* amorphous In-Ga-Zn oxide (In:Ga:Zn = 3:2:1), O atom (bonded to 2 In and 2 Ga; 3.95 Å from the defect) at an O vacancy holding two H (charge +2; as one H on metal and a hydroxyl; the missing O was bonded to 2 In and 1 Ga; nearest metals In at 2.0 Å, In at 2.1 Å, Ga at 2.8 Å, Ga at 3.0 Å and Ga at 3.4 Å): r2SCAN meta-GGA (remark: such values missed their lab check; a learned potential made the glass) ¹⁷O C_Q -2.14 MHz, quadrupole asymmetry parameter η 0.74